Simulation summary

When Ti3WCN [#44] is calculated with PBEsol, the formation energy is -0.87 eV per atom.